Compound; Symmetry; System; Theory; Remark; Result
TiScBr₆; R-3, rhombohedral; -; SevenNet-l3i5 (machine-learned potential); -; formation energy -1.50 eV per atom
Mo₄IrRhCu₂; P4/mmm, tetragonal; -1.5% (001) biaxial strain; GAM; -; volume 14.2 Å³ per atom
Mg2C; Fm-3m; +2% uniaxial strain along [111], other dimensions held; DFT-PBEsol; -; calculated band gap 0.65 eV
YGe₃; Cmcm, orthorhombic; pressure: 2 GPa; DFT (LDA); -; density of states within about 0.2 eV of the Fermi level 0.304 states/eV per atom
C₁₀H₂CuF₁₂O₄; P-1, triclinic; pressure: 3 GPa; DFT (LDA); -; magnetic moment 0.03 μB per atom
HfZrV₂O₈; P422, tetragonal; -; PET-OMat-S (machine-learned potential); without LO-TO splitting; highest zone-center phonon 727 cm⁻¹
ordered Sn₁.₅Si₁.₅Pb; P3m1, trigonal; pressure: 2 GPa; MS2; -; volume 29.4 Å³ per atom
Ag₂HgPbS₂Te₂; Aem2, orthorhombic; -; DFT-r2SCAN; -; formation energy -0.14 eV per atom
tin; Cmcm, orthorhombic; +1.5% (001) biaxial strain; r2SCAN+D3(BJ); -; "energy relative to the unstrained cell 4.564 meV/atom; mean in-plane stress, positive in tension 1.265 GPa"
V₇Rh; I4/mmm, tetragonal; -; DFT-r2SCAN; -; volume 13.2 Å³ per atom
PtZn2Cu4; R3m; -; PET-OMat-S (machine-learned potential); -; "elastic constant C44 28.94 GPa; Poisson's ratio (Hill average) 0.366; longitudinal speed of sound in a polycrystal 4.157 km/s; transverse speed of sound in a polycrystal 1.914 km/s; elastic Debye temperature 270.9 K"
K₂HfPoO₆; Fm-3m, cubic; -; DSH; -; calculated band gap 3.09 eV
Rb₂Sn₂O₃; R-3m, rhombohedral; +3.6% shear deformation between [1-100] and [0001]; DFT-PBEsol; -; "energy relative to the unstrained cell 1.162 meV/atom; shear stress 0.457 GPa"
Mg₂Pd₆B; Fm-3m, cubic; uniaxial strain ε = -1.5% along [110]; DFT-r2SCAN; -; volume 14.5 Å³ per atom
BeCdHg₄Zn₂Te₈; Cm, monoclinic; pressure: 2 GPa; DFT-PBEsol; -; volume 29.9 Å³ per atom
K₃AsP₂; C2/c, monoclinic; uniaxial strain ε = +0.8% along [100]; optPBE-vdW; -; electron effective mass 1.67 electron masses